DFT results

* hydroxylated bixbyite In2O3(111), with 3.4 bridging OH per nm², C atom (in C2H6GaO; bonded to 2 H, C and Ga) of the adsorbed product of the step O-GaEt2* + H2O → O-GaEt(OH)* + C2H6 (earlier: GaEt3 binds at O-H and loses Et as C2H6), coverage 0.56 per nm²: r2SCAN ΔSCF on r2SCAN+rVV10 geometries (remark: its lab check passed, but had no case like this; the product may have lower forms) C 1s core-level binding energy (CLBE, from the surface's pre-adsorption vacuum level, aligned to one measured peak) 288.42 eV
* bare CoSi2(111), ending in a Si-Co-Si trilayer, ordered monolayer of the carboxylic acid C5H10O2 (R-COOH → RCOO* + ½ H2, R = butyl), Γ = 4.1 molecules nm⁻², 2/cell: rev-vdW-DF2 (remark: this kind of calculation missed its lab check) d_SAM (top uncoated-surface atom to top adsorbate atom, excl. H) 6.1 Å
* unpassivated Si(111)-2×2 surface with silicon adatoms, reaction SbCl3(g) → SbCl2* + Cl* (dissociative adsorption; SbCl2 goes to the Si rest atom and Cl to the Si adatom) at an adatom and the nearest rest atom (bare Si and bare Si), 1.54 nm² supercell: r2SCAN+rVV10 (remark: this method missed its lab check on barriers) surface reaction barrier from the adsorbed reactant, E_act 0.04 eV, energy of the transition state above the separated reactants -0.80 eV, maximum uphill energy along the reaction pathway, from any state to any later one 0.04 eV
* GaN, Li-In pair (Li_Ga–In_Ga), charge -1, spin 1/2, about Cs symmetry, nucleus: Li with 4 N at 1.95 to 2.36 Å, part of the defect, 2.36 Å from the atom with the most spin: PBEsol on HSE06 geometries ⁷Li Fermi contact coupling A_iso -2.58 MHz, axial component b of the ⁷Li hyperfine tensor (A∥ = A_iso + 2b) 1.62 MHz, ⁷Li quadrupolar coupling constant CQ -0.31 MHz, integrated spin magnetization in the atom's Voronoi volume 0.016 electrons
* vapor-phase GeH2 insertion into a bond of SiH2I2 producing GeH2ISiH2I: ωB97M-V//ωB97X-D3(BJ) ΔH of reaction at 298 K -174.1 kJ mol⁻¹, Gibbs free energy change for the reaction at 100 °C and 1 bar -116.4 kJ mol⁻¹, Gibbs free energy change for the reaction at 200 °C and 1 bar -100.3 kJ mol⁻¹, Gibbs free energy change for the reaction at 300 °C and 1 bar -84.2 kJ mol⁻¹, Gibbs free energy change for the reaction at 400 °C and 1 bar -68.2 kJ mol⁻¹
* hydroxylated monoclinic HfO2(-111), with 2.3 terminal OH and 2.3 bridging OH per nm², surface O atom (bonded to 3 Hf, and to W of the adsorbate; 1.3 Å below the adsorbate-free surface's top heavy atom) beside the adsorbed product of the step O-H* + W(NtBu)2(NMe2)2 → O-W(NtBu)2(NMe2)* + HNMe2, coverage 0.76 per nm²: PBEsol ΔSCF on r2SCAN+rVV10 geometries (remark: its lab check passed, but had no case like this; the product may have lower forms) O 1s core-level binding energy (CLBE, from the surface's pre-adsorption vacuum level, aligned to one measured peak) 535.26 eV, O 1s binding energy shift relative to the substrate peak -0.09 eV
* dimerized Ge(100)-(2×1) with one OH at the same end of every dimer in the row and one H at the opposite end, etch step (*Ge)2(*GeH)Ge(OH) + H2O(g) + H2O(g) → (*Ge)(*GeH)Ge(OH)2 + *GeH + H2O(g) (H2O breaking the Ge-Ge back bond, with a second H2O as the proton's relay), at the Ge whose 2.45 Å bond ruptures, initially bound to O at 1.80 Å and to Ge at 2.44, 2.45 and 2.52 Å, lateral cell area 1.28 nm²: rev-vdW-DF2//r2SCAN+rVV10 (remark: not checked against measurements) total binding energy of the two coadsorbed reactants relative to the free molecules and surface (negative if bound) -1.37 eV, ΣE(isolated products) − ΣE(isolated reactants) 0.20 eV, reaction energy from separated reactants to adsorbed products -0.25 eV, desorption energy of the gas-phase product 0.45 eV
* interfacial Y in the Mo(110)/Al2O3(0001) coincidence interface (alpha polymorph of Al2O3, Al-terminated), minimum-energy interstitial site, 1 solute atom/0.77 nm², supercell matching 11:4 surface cells, rotation θ = 7.1°, ε(Al2O3) = 2.4%, -3.9%: r²SCAN (remark: not checked against measurements; an idealized interface, with no sites tried inside the Al2O3; the cell's two interfaces act on each other across the thin layer) energy of the segregated solute minus that of the solute on a substitutional site in bulk Mo -2.30 eV